compound & symmetry & theory & result \\
\hline
CuNiCr2O8 & #12 & r2SCAN+U & electron effective mass along [010] 4.5 mₑ; effective mass of electrons at an angle of 37° to the normal of the ab plane 4.9 mₑ; me* at 37° from a 7.3 mₑ \\
MgMnGe2O6 & #15 & r2SCAN+U & effective mass of electrons at an angle of 3° to the normal of the ab plane 0.35 mₑ; me* at 3° from a 0.38 mₑ; electron effective mass along [010] 0.40 mₑ \\
Ba3VO5 & P4/ncc & r2SCAN+U & electron effective mass in the ab plane 3.8 mₑ; electron effective mass along c 6.3 mₑ \\
KAuPuS3 & #63 & r2SCAN+rVV10 & a-axis electron effective mass 2.6 mₑ; electron effective mass along c 6.7 mₑ \\
HfRuI6 & #162 & r2SCAN+rVV10 & electron effective mass in the ab plane 2.0 mₑ; electron effective mass along c 0.83 mₑ \\
Fe2ScSnO6 & #1 & r2SCAN+U & electron effective mass at 19° from the b axis 2.1 mₑ; effective mass mn* for electrons 11° away from [110] 2.2 mₑ \\
NiMn5Br12 & C2/m & r2SCAN+U+rVV10 & a-axis electron effective mass 25 mₑ; electron effective mass along [010] 25 mₑ \\
vivianite-type Mg3(PO4)2·8H2O & - & r2SCAN+rVV10 & electron effective mass along [010] 0.46 mₑ; effective mass mn* for electrons 13° away from [10−1] 0.49 mₑ; effective mass mn* for electrons 28° away from [101] 0.51 mₑ \\
BaLuF5 & #15 & r2SCAN meta-GGA & electron effective mass along [010] 0.56 mₑ; me* at 16° from a 0.60 mₑ; effective mass of electrons at an angle of 16° to the normal of the ab plane 0.63 mₑ \\
SrZrO3 & #127 & r2SCAN meta-GGA & electron effective mass in the ab plane 0.73 mₑ; electron effective mass along c 0.39 mₑ \\
In4Sb2S9 & #165 & r2SCAN meta-GGA & electron effective mass in the ab plane 0.72 mₑ; electron effective mass along c 0.70 mₑ \\
Ba2ThCd2Sb4 & C2/m & r2SCAN+rVV10 & electron effective mass at 4° from the c axis 0.18 mₑ; electron effective mass along [010] 0.20 mₑ; me* (4° from a*) 1.2 mₑ \\
BaNiNpS3 & Cmcm & r2SCAN meta-GGA & a-axis electron effective mass 0.33 mₑ; electron effective mass along c 0.92 mₑ; electron effective mass along [010] 2.2 mₑ \\
C6H9AsO6 & #161 & r2SCAN+rVV10 & electron effective mass in the ab plane 13 mₑ; electron effective mass along c 16 mₑ \\
Rb2MnCl2F2 & #139 & r2SCAN+U & electron effective mass in the ab plane 0.51 mₑ; electron effective mass along c 0.42 mₑ \\
Ba2ScNpS6 & #14 & r2SCAN+rVV10 & effective mass of electrons at an angle of 17° to the normal of the ab plane 1.7 mₑ; me* at 17° from a 3.7 mₑ \\
Sr2SnBiAs & #11 & r2SCAN+rVV10 & electron effective mass along [010] 0.079 mₑ; electron effective mass along c 0.20 mₑ; effective electron mass along a* 0.75 mₑ \\
C10H12Ag2N2O6S8 & P21/c & r2SCAN+rVV10 & electron effective mass along c 1.0 mₑ; electron effective mass along [010] 22 mₑ \\
KScPuCl6 & #163 & r2SCAN+rVV10 & electron effective mass in the ab plane 12 mₑ \\
Rb2US2Br2 & #139 & r2SCAN+rVV10 & electron effective mass in the ab plane 3.4 mₑ \\
Ba3PN & Pmc21 & r2SCAN+rVV10 & a-axis electron effective mass 0.53 mₑ; electron effective mass along c 0.61 mₑ; electron effective mass along [010] 0.67 mₑ \\
TcP3 & Pnma & r2SCAN meta-GGA & a-axis electron effective mass 0.92 mₑ; electron effective mass along c 1.0 mₑ; electron effective mass along [010] 1.2 mₑ \\
NiSn(PO4)2 & P21/m & r2SCAN+U & electron effective mass along [010] 0.44 mₑ; electron effective mass at 10° from the c axis 0.66 mₑ; me* (10° from a*) 0.86 mₑ \\
CsBiMgBr6 & #149 & r2SCAN+rVV10 & electron effective mass in the ab plane 1.4 mₑ; electron effective mass along c 2.3 mₑ \\
Ba8FeNb6O24 & #12 & r2SCAN+U & electron effective mass along [010] 0.90 mₑ; a-axis electron effective mass 2.6 mₑ \\
Co3(BO3)2 & #18 & r2SCAN+U & electron effective mass along [010] 4.8 mₑ \\
MnFe3Cr2(PO4)6 & #1 & r2SCAN+U & effective mass mn* for electrons 7° away from [1−11] 6.8 mₑ; effective mass mn* for electrons 10° away from [11−1] 7.2 mₑ \\
LaCeAl2O6 & #123 & r2SCAN+U & electron effective mass in the ab plane 13 mₑ \\
KLi2Sc3S6 & #12 & r2SCAN meta-GGA & electron effective mass along [010] 0.48 mₑ; effective electron mass along c* 0.77 mₑ; a-axis electron effective mass 1.5 mₑ \\
BaIn4Te7 & #31 & r2SCAN+rVV10 & a-axis electron effective mass 0.15 mₑ; electron effective mass along c 1.2 mₑ; electron effective mass along [010] 1.8 mₑ \\
C17H14CuN5S & P-1 & r2SCAN+rVV10 & me* at 3° from a 2.1 mₑ; me* at 2° from the (010) plane normal 4.0 mₑ; effective mass of electrons at an angle of 2° to the normal of the ab plane 34 mₑ \\
Ba4PuN5 & #79 & r2SCAN meta-GGA & electron effective mass along c 5.3 mₑ \\